At the rev-vdW-DF2 level, RuCpEt(CO)2 adsorbed on bare W(110) (coverage 0.88 per nm², intact) shows a shortest C_ads–W_surf bond distance of 2.06 Å.